{"formula": "tungsten tantalum telluride WTaTe4", "sg": "Cmm2", "xc": "r2SCAN+rVV10", "ρ [g/cc]": 8.971, "average distance from each atom to its closest neighbor [angstrom]": 2.740, "unit-cell parameter a [angstrom]": 3.637, "unit-cell edge length b [angstrom]": 14.27, "cell length c [angstrom]": 6.242, "mean bond length between the Ta site and its 6 nearest neighbours [angstrom]": 2.785}
{"formula": "RhGa2", "sg": "P4/mmm", "xc": "r²SCAN", "ρ [g/cc]": 7.952, "average distance from each atom to its closest neighbor [angstrom]": 2.545, "unit-cell parameter a [angstrom]": 4.249, "cell length c [angstrom]": 2.803, "mean bond length between the Rh site and its 10 nearest neighbours [angstrom]": 2.597}